Computed values

formula, case, functional, remark, "lowest resonant phonon-scattering frequency (sharp or broad, from the scattering phase shifts) [THz]"
4H-SiC, "vanadium substituting for Si, 4H polytype, quasi-cubic (k) Si site, charge +1", PBEsol (partly with r2SCAN force constants) + T-matrix, "not checked against measurements; the defect's scattering is probably a little low; a charged defect's resonance can depend on the cell's size; from a small supercell, whose images affect the defect strongly", 6.5